First-principles data

Task: estimate the r²SCAN result for BiS4Sb3Sc4 [I4mm] (remark: without LO-TO splitting).
Answer: top zone-centre optical mode 298 cm⁻¹

Q: What does LDA give for half-Heusler GePtTi [F-43m] (uniaxial strain ∥ [001]: +1%) (remark: without LO-TO splitting)?
A: The top zone-centre optical mode is 252 cm⁻¹.

Q: What does r2SCAN+D3(BJ) give for Cl5Cs2ISn [I4mm] (remark: without LO-TO splitting)?
A: The top zone-centre optical mode is 296 cm⁻¹.

Q: What does SevenNet-0 (machine-learned potential) give for Se3TeY2 [P-4m2] (remark: without LO-TO splitting)?
A: The top zone-centre optical mode is 149 cm⁻¹.

Q: What does HSE06 give for NbV4Zr [F-43m] (remark: without LO-TO splitting)?
A: The top zone-centre optical mode is 246 cm⁻¹.

Q: What does HSE06+D3(BJ) give for GeHg3O4 [P1] (remark: without LO-TO splitting)?
A: The top zone-centre optical mode is 823 cm⁻¹.

Q: What does PBEsol give for AgCuGa2La [I-4m2] (remark: without LO-TO splitting)?
A: The top zone-centre optical mode is 219 cm⁻¹.

Q: What does EAM (force field) give for AgTi4 [I4/mmm] (remark: without LO-TO splitting)?
A: The top zone-centre optical mode is 270 cm⁻¹.

Q: What does r²SCAN give for Ga2GeMg [P4/mmm] (remark: doubtful: it relaxed to a cell whose proportions differ from the given one's by over 8%; without LO-TO splitting)?
A: The top zone-centre optical mode is 239 cm⁻¹.

Q: What does MACE-MPA-0 (machine-learned potential) give for C2CrMoVW [P4mm] (at the lattice parameters of NbMoVCrC2) (remark: without LO-TO splitting)?
A: The top zone-centre optical mode is 635 cm⁻¹.

Q: What does r²SCAN give for CsS2Sc [P-3m1] (remark: without LO-TO splitting)?
A: The top zone-centre optical mode is 323 cm⁻¹.

Task: estimate the PBEsol result for Al2B2GaN5 [I-4m2] (remark: without LO-TO splitting).
Answer: top zone-centre optical mode 1039 cm⁻¹

Q: What does r²SCAN give for CaSe3Sn2 [P-3m1] (remark: without LO-TO splitting)?
A: The top zone-centre optical mode is 210 cm⁻¹.

Task: estimate the PET-MAD-S 1.6 (machine-learned potential) result for Au3CdY4 [P4/mmm] (at the lattice parameters of Y4Au3Zn) (remark: without LO-TO splitting).
Answer: top zone-centre optical mode 178 cm⁻¹

Task: estimate the PET-OMAD-S (machine-learned potential) result for HfRhPt [Imm2] (remark: without LO-TO splitting).
Answer: top zone-centre optical mode 176 cm⁻¹

Q: What does r2SCAN+D4 give for BaSrSbF [P4/nmm] (remark: without LO-TO splitting)?
A: The top zone-centre optical mode is 214 cm⁻¹.

Task: estimate the r²SCAN result for GaLa2Ni2 [Immm] (remark: without LO-TO splitting).
Answer: top zone-centre optical mode 181 cm⁻¹

Task: estimate the PBEsol result for Ge3Mn2S2Se3 [R3m] (under 0.5 GPa) (remark: without LO-TO splitting).
Answer: top zone-centre optical mode 245 cm⁻¹

Task: estimate the PBEsol result for MoZn8 [I4/mmm] (remark: without LO-TO splitting).
Answer: top zone-centre optical mode 203 cm⁻¹

Task: estimate the HSE06 result for SrCa2Ga [P4mm] (remark: without LO-TO splitting).
Answer: top zone-centre optical mode 162 cm⁻¹

Q: What does r²SCAN give for Cu3Au-type Ir3Nb (remark: without LO-TO splitting)?
A: The top zone-centre optical mode is 171 cm⁻¹.

Task: estimate the LDA result for VIr [P4/mmm] (on the lattice of VNi) (remark: without LO-TO splitting).
Answer: top zone-centre optical mode 368 cm⁻¹

Task: estimate the PBEsol result for TaMo [Cmmm] (remark: without LO-TO splitting).
Answer: top zone-centre optical mode 226 cm⁻¹

Task: estimate the PBEsol result for HfZrGe2O8 [I-4m2] (+1.5% biaxial strain in the (100) plane) (remark: without LO-TO splitting).
Answer: top zone-centre optical mode 865 cm⁻¹